Calculated properties

Crystal; Case; Functional; Remark; Shortest interfacial I-Rh bond, adsorbate I to substrate Rh [Å]; Shortest interfacial Ti-Rh bond, adsorbate Ti to substrate Rh [Å]; Largest adsorption-induced change in I-Ti bond length [Å]
adsorbed TiI4 on bare Rh(111); molecularly adsorbed at 1.01 per nm²; r²SCAN+rVV10; "partly dissociated, with a bond stretched by over 18%; at best metastable, as a reacted form is lower in r2SCAN+rVV10"; 2.63; 2.18; 0.664